Formula, Symmetry, System, Method, Remark, Result
YAu3Si2, C2/m, "(001) surface, ending in Au over Au and Si", r2SCAN, -, surface energy γ 0.9 J/m²
(011̄2)-oriented Rh₃ZnIn₃ surface, R3̄m, "top layer RhZnIn, then Rh₂In₂ and, on the other side, top layer Rh₂In₂, then RhZnIn", r2SCAN, -, average surface formation energy 1.32 J/m²; mean direction-averaged surface stress (tensile positive) 2.0 N/m
Ni₂Ta₉S₆, P6̄2m, -, r2SCAN, -, shortest Ta–S distance 2.39 angstrom; shortest Ni–Ta distance 2.49 angstrom
CdZn₃Se₄, Amm2, "point defect v(Se), site 2b at 0.5 0 0.86, in the growth that favours it most", r²SCAN+rVV10 with HSE06 band edges, -, formation energy with the Fermi level at midgap 1.14 eV
CuZnGaSe₃, Cm, "point defect N(Se), site 2a at 0.16 0 0.42, in the growth that favours it most", r²SCAN with HSE06 band edges, -, formation energy with the Fermi level at midgap 1.89 eV
zinc oxide, -, (S(O)–S(O)) defect complex, r2SCAN, -, minimum energy found with respect to the nearest pair for charge 0 and defect–defect distance 4.56 Å -0.10 eV
(112)-oriented CaIr₂ZnSi surface, P4/nmm, "top layer Si, then Ir", r2SCAN, -, workfunction 4.3 eV
CdGeAsP, Cc, point defect Ni(Ge), HSE06, -, (-1/-2) defect level above the top of the valence band 0.58 eV; (-1/-2) defect level below the bottom of the conduction band 0.45 eV
FeSi2, Cmce, self-trapped hole, r2SCAN, no self-trapped carrier was found, self-trapping energy 0.00 eV
(001)-oriented Ag₂HgGeTe₂Se₂ surface, C2, "top layer half a layer of Hg, then Te, from the bulk band edges", r²SCAN+rVV10, -, valence band maximum below the vacuum level 5.0 eV
(011̄2)-oriented Chevrel-phase YMo₆S₈ surface, R3̄, "top layer S, then half a layer of S and Mo", r2SCAN, -, displacement of surface sulfur atoms away from the middle of the slab 0.12 angstrom
C49 hafnium digermanide, -, "point defect v(Ge)⁰, site 4c at 0 0.44 0.25, Ge-rich", r2SCAN, -, formation energy without structural relaxation 1.27 eV
inverse spinel MgGa2O4, Imma, Al on Mg's site, HSE06, -, (+1/0) defect level above the top of the valence band 4.51 eV; donor ionization energy (+1/0) 0.04 eV
MgCdZn₂Te₄, I4̄2m, point defect Co(Mg), HSE06, -, acceptor ionization energy (0/-1) 1.80 eV; (0/-1) defect level below the bottom of the conduction band 0.44 eV
Ag₂Ta₄O₁₁, R3̄c, point defect Taᵢ, r²SCAN with HSE06 band edges, further charges may be stable, number of unpaired electrons in the +5 charge state 0.00; number of unpaired electrons in the +4 charge state 1; number of unpaired electrons in the +3 charge state 0.00; number of unpaired electrons in the +2 charge state 1; number of unpaired electrons in the +1 charge state 0.00
alpha-quartz silica, -, (C(Si)–N(O)) defect complex, PBE0, the host may rearrange around C_Si–N_O(+1), (+1/0) defect level above the top of the valence band 2.54 eV
(010)-oriented Ca₅Al₂Si₃O₁₄ surface, C2/c, "top layer 2 O (out of 8 O), then 6 O (out of 8 O) and Ca, from the bulk band edges", HSE06, -, valence band maximum below the vacuum level 6.8 eV
(001)-oriented TaNbO₅ surface, P2₁/c, "top layer 2 O, then Nb", r2SCAN, -, surface energy γ 0.8 J/m²
(001)-oriented LaAu₃Si surface, I4mm, "top layer Au, then La", r2SCAN, -, workfunction 4.1 eV
(101̄1)-oriented rhombohedral Mn₅Al₈ surface, -, "top layer Al, then Mn₂Al", r2SCAN, -, workfunction 4.3 eV
(111)-oriented Cr₃Rh surface, Pm3̄n, "top layer half a layer of Rh, then 3 Cr", r2SCAN, -, isotropic part of the surface stress tensor (positive for tension) 0.4 N/m
Rb₂CuTaSe₄, Fddd, "point defect N(Se), in the growth that favours it most", r²SCAN+rVV10 with HSE06 band edges, further charges may be stable, ΔEf(q = 0) with the Fermi energy at the VBM 2.36 eV; ΔEf(q = -1) with the Fermi energy at the VBM 3.60 eV
Cs₃Tb₂DyS₆, C2/m, point defect Tb(Dy), HSE06, 4f levels left out, (+2/0) defect level above the top of the valence band 0.02 eV; (+2/0) defect level below the bottom of the conduction band 2.98 eV
stannite-type Cu₂HgSiTe₄, -, "point defect Cu(Si), in the growth that favours it most", r²SCAN+rVV10 with HSE06 band edges, further charges may be stable, ΔEf(q = -2) with the Fermi energy at the VBM 1.80 eV; ΔEf(q = -3) with the Fermi energy at the VBM 2.91 eV
(001)-oriented CaFeGaO₄ surface, Cmcm, "top layer half a layer of CaO₂, then FeGaO₂, CaO₂, FeGaO₂, CaO₂, FeGaO₂, CaO₂ and FeGaO₂, from the bulk band edges", HSE06, -, valence band maximum below the vacuum level 5.3 eV
monoclinic ZrO2, P21/c, Al on Zr's site next to Ge on Zr's site, PBE0, the host may rearrange around Al_Zr–Ge_Zr(+1), (+1/0) defect level above the top of the valence band 1.09 eV
(111)-oriented HfRh₃B surface, Pm3̄m, "top layer half a layer of B, then HfRh₃", r2SCAN, -, surface energy γ 2.2 J/m²
Cu2Al2Te3S, C2, "Te vacancy, site 2a at 0 0.73 0, in the growth that favours it most", r²SCAN+rVV10 with HSE06 band edges, further charges may be stable, formation energy with the Fermi level at midgap 2.79 eV
Sr₆SeS₅, C2/m, "point defect v(S), site 4g at 0 0.33 0", HSE06, further charges may be stable, (+2/+1) defect level above the top of the valence band 1.70 eV; (+2/+1) defect level below the bottom of the conduction band 1.66 eV; (+1/0) defect level above the top of the valence band 2.84 eV; donor ionization energy (+1/0) 0.51 eV
(010)-oriented Bi₂W₂O₉ surface, Pbcn, "top layer 2 O, then 4 O", r2SCAN, -, surface energy γ 0.8 J/m²
Ba2Ge, Pnma, "C on Ge's site, in the growth that favours it most", r²SCAN with HSE06 band edges, further charges may be stable, formation energy with the Fermi level at midgap 2.01 eV
MgZrN2, I41/amd, "N vacancy, in the growth that favours it most", r²SCAN with HSE06 band edges, further charges may be stable, formation energy with the Fermi level at midgap -0.56 eV